Computed values

We ran CHGNet 0.3.0 (machine-learned potential) on Cd2STe (space group P3m1) and found that its cell volume per atom is 30.8 Å³/atom.
We ran DFT-r2SCAN on VGaBa2O6 (space group Fm-3m) and found that its cell volume per atom is 12.3 Å³/atom.